Computed values

Crystal, Space group, Case, Theory, Result
B2 PdCu, Pm-3m, -1.5% biaxial strain in the (111) plane, PET-OMAD-S (machine-learned potential), lowest zone-centre optic mode frequency (negative when imaginary) 213.0 1/cm
Cu3Au-type PtNi₃, -, under biaxial strain of -2% in the (110) plane, r2SCAN, lowest zone-centre optic mode frequency (negative when imaginary) 152.7 1/cm
CsKSn2O3, C2, -, r2SCAN, lowest zone-centre optic mode frequency (negative when imaginary) 49.53 1/cm; direction-averaged optical dielectric constant 4.228; zero-frequency electronic refractive index (directional average) 2.056
Ca₃Ag₂Al, P4/mmm, -, PBEsol, lowest zone-centre optic mode frequency (negative when imaginary) 64.03 1/cm